{"formula": "Cr3BP", "sg": "Cmcm", "case": "lattice fixed to that of Cr3CP", "xc": "PBEsol+DMFT", "max. long-lived d moment (PM state) [Bohr magnetons]": 0.510, "largest instantaneous d-shell moment m_inst [Bohr magnetons]": 1.974, "quasiparticle mass renormalization": 1.456}
{"formula": "Y2PdPtGa4Al8", "sg": "I4/mmm", "xc": "mBEEF", "calculated bandgap energy [eV]": 0.00}
{"formula": "ordered Sr0.5Ca0.5TiO3", "sg": "P4/mmm", "xc": "PBEsol", "E_form [eV/atom]": -3.25}
{"formula": "ordered CaMgSi0.5Ge0.5", "sg": "Pmc21", "xc": "vdW-DF3-opt1", "remark": "doubtful: it includes the strain energy of another functional's geometry", "E_form [eV/atom]": -0.57}
{"formula": "Bi2OS2", "sg": "P4/nmm", "case": "(001) biaxial strain, ε = -2.25%", "xc": "r2SCAN+D3(BJ)", "E(ε) − E(0) [meV/atom]": 14.38, "average in-plane stress (tensile positive) [GPa]": -4.673}
{"formula": "K4Au2PBi", "sg": "Amm2", "case": "+2% uniaxial strain along [100]", "xc": "HSE06", "calculated bandgap energy [eV]": 1.55}
{"formula": "elemental silicon (Si)", "sg": "I4/mmm", "xc": "PBEsol", "remark": "doubtful", "avg. Fermi velocity vF [10⁵ m/s]": 17.36}
{"formula": "K2SI3Br3", "sg": "Fmm2", "case": "(001) biaxial strain, ε = +2.4%", "xc": "HSE06", "unit cell dimension a [angstrom]": 10.98, "unit-cell edge length b [angstrom]": 11.25, "lattice parameter c [angstrom]": 10.67, "theoretical density [g/cm^3]": 3.681, "average distance from each atom to its closest neighbor [angstrom]": 2.853, "shortest I nearest-neighbour distance [angstrom]": 2.649}
{"formula": "silver disilicate (Ag6Si2O7)", "sg": "P2/c", "xc": "PBEsol", "50th-percentile optical transition energy [eV]": 4.491}
{"formula": "WCo4Al3", "sg": "I4/mmm", "xc": "PBEsol", "frequency of the lowest Γ-point optical mode (negative values denote imaginary frequencies) [cm⁻¹]": 166.8}
{"formula": "Sn3Ge6C", "sg": "R3m", "xc": "PET-OMAD-S (machine-learned potential)", "shear modulus (VRH average) [GPa]": 20.85, "Young's modulus (Voigt–Reuss–Hill average) [GPa]": 55.68, "C11 [GPa]": 73.65, "C12 [GPa]": 38.20, "C13 [GPa]": 46.31, "C33 [GPa]": 114.0}
{"formula": "niobia (Nb2O5)", "sg": "C2/m", "case": "shear strain of +3.38% between the [100] and [010] directions", "experimental value": "unstrained Nb2O5 (phase not stated): electron mass = 3 m_e (density-of-states)", "xc": "r²SCAN", "electron effective mass [m0]": 0.75}